Crystal  Symmetry  Case  Theory  Remark  ¹⁷⁷Hf Fermi contact hyperfine interaction [MHz]  ¹⁷⁷Hf anisotropic hyperfine parameter b (A∥ = a + 2b) [MHz]
monoclinic hafnium oxide  P2_1/c, #14  Sn–N defect pair (Sn_Hf–N_i), charge 0, spin 1/2, about C1 symmetry, nucleus: Hf with 6 O at 2.03 to 2.23 Å and 1 N at 2.41 Å, 2.41 Å from the atom with the most spin  r2SCAN on HSE06 geometries  the isotropic part lacks core polarization  39.2  5.33